Crystal  Symmetry  Case  Theory  WF [eV]
(0001) Pu₂TaRh₉ surface  P3̄m1, No. 164  13.6-Å-thick slab  r²SCAN+D3(BJ)-ATM  3.93
(101̄0) Ba₂Au₆Ge₃ surface  P6̄2m, No. 189  6.8-Å-thick slab  HSE06 hybrid DFT  2.99
(001) PtPd₂Cu surface  Cmcm, No. 63  3.8-Å-thick slab  DFT (PBEsol)  5.34
(112̄0) Mg₂Ag₃In surface  P3̄m1, No. 164  4.7-Å-thick slab  DFT-LDA  4.27